{"compound": "regular Si-O bond near the interface of SiO2 on relaxed Si0.25Ge0.75(001)", "system": "0.4 Å into the Si0.25Ge0.75 from interface 1, total charge 0, reaction: Si-O + H2 → Si-H + H-O", "method": "HISS", "remark": "one path at one site in one model; not checked against measurements", "energy of the initial state relative to the neutral site alone and H2 in the gas [eV]": 0.13, "energy of the transition state relative to the neutral site alone and H2 in the gas [eV]": 2.48}
{"compound": "an O vacancy near the interface of Al2O3 on cation-terminated In0.5Ga0.5As(001)", "system": "5.8 Å into the amorphous Al2O3 from interface 1, the upper cation-terminated (001) face of In0.5Ga0.5As against Al2O3, total charge 0, reaction: the O vacancy + H2 → 2 H on its cations", "method": "HISS", "remark": "one path at one site in one model; not checked against measurements", "energy of the initial state relative to the neutral site alone and H2 in the gas [eV]": 0.94, "energy of the transition state relative to the neutral site alone and H2 in the gas [eV]": 1.09, "energy of the final state relative to the neutral site alone and H2 in the gas [eV]": -1.12}
{"compound": "an O vacancy near the interface of amorphous HfO2 on monolayer WS2", "system": "3.2 Å into the amorphous HfO2 from interface 1, total charge 0, reaction: among the atoms of the O vacancy + H2, a step that breaks Hf-H and forms Hf-H", "method": "RPBE", "remark": "one path at one site in one model; the start was held apart, and is no minimum; not checked against measurements", "energy of the initial state relative to the neutral site alone and H2 in the gas [eV]": 0.07}
{"compound": "V_O near the orthorhombic HfO₂(100)/amorphous SiO₂ interface", "system": "0.3 Å into the orthorhombic HfO2 from interface 1, total charge 0, reaction: the O vacancy + H2 → 2 H on its cations", "method": "RPBE", "remark": "one path at one site in one model; the bonds that change differ from those named; not checked against measurements", "energy of the initial state relative to the neutral site alone and H2 in the gas [eV]": 0.47, "energy of the transition state relative to the neutral site alone and H2 in the gas [eV]": 2.07, "energy of the final state relative to the neutral site alone and H2 in the gas [eV]": 0.25}
{"compound": "near-interface O vacancy in HfSiO₄/Si(001)", "system": "0.4 Å into the amorphous HfSiO4 from interface 1, the upper (001) face of Si against HfSiO4, total charge 0, reaction: the O vacancy + H2 → 2 H on its cations", "method": "r²SCAN", "remark": "one path at one site in one model; not checked against measurements", "energy of the initial state relative to the neutral site alone and H2 in the gas [eV]": 0.47, "energy of the transition state relative to the neutral site alone and H2 in the gas [eV]": 1.25, "energy of the final state relative to the neutral site alone and H2 in the gas [eV]": 0.26}
{"compound": "V_O near the interfaces of SiO₂ on polar-terminated Al₀.₂₅Ga₀.₇₅N", "system": "1.1 Å into the amorphous SiO2 from interface 2, the N face, (000-1), of Al0.25Ga0.75N against SiO2, total charge 0, reaction: Si-Si + H2 → Si-H + H-Si", "method": "RPBE", "remark": "one path at one site in one model; not checked against measurements", "energy of the initial state relative to the neutral site alone and H2 in the gas [eV]": 0.23, "energy of the transition state relative to the neutral site alone and H2 in the gas [eV]": 2.72, "energy of the final state relative to the neutral site alone and H2 in the gas [eV]": 1.15}
{"compound": "an O vacancy near the interface of HfO2 on Si(001)", "system": "1.1 Å into the amorphous HfO2 from interface 1, the upper (001) face of Si against HfO2, total charge 0, reaction: the O vacancy + H2 → 2 H on its cations", "method": "HISS", "remark": "one path at one site in one model; the bonds that change differ from those named; an end point may not be fully relaxed; the reactants have a lower arrangement; not checked against measurements", "energy of the initial state relative to the neutral site alone and H2 in the gas [eV]": 0.41}
{"compound": "regular Al-O bond near the interface of an amorphous Al₂O₃ film on β-Ga₂O₃(2̄01)", "system": "1.1 Å into the amorphous Al2O3 from interface 2, total charge 0, reaction: Al-O + H2 → Al-H + H-O", "method": "RPBE", "remark": "one path at one site in one model; not checked against measurements", "energy of the initial state relative to the neutral site alone and H2 in the gas [eV]": 0.79, "energy of the transition state relative to the neutral site alone and H2 in the gas [eV]": 1.98, "energy of the final state relative to the neutral site alone and H2 in the gas [eV]": 1.95}
{"compound": "V_O defect in the interface region of a-HfO₂ on a-In₃GaZn₂O₈", "system": "2.0 Å into the amorphous In3GaZn2O8 from interface 2, total charge 0, reaction: the O vacancy + H2 → 2 H on its cations", "method": "r2SCAN+rVV10", "remark": "one path at one site in one model; only one step of a longer route, starting from an intermediate; not checked against measurements", "energy of the initial state relative to the neutral site alone and H2 in the gas [eV]": 0.67, "energy of the transition state relative to the neutral site alone and H2 in the gas [eV]": 1.29}
{"compound": "V_O defect in the interface region of a-Al₂O₃ on a-SiO₂", "system": "2.6 Å into the amorphous Al2O3 from interface 1, total charge 0, reaction: the O vacancy + H2 → 2 H on its cations", "method": "HSE06", "remark": "one path at one site in one model; not checked against measurements", "energy of the initial state relative to the neutral site alone and H2 in the gas [eV]": 1.03, "energy of the transition state relative to the neutral site alone and H2 in the gas [eV]": 1.36, "energy of the final state relative to the neutral site alone and H2 in the gas [eV]": -0.98}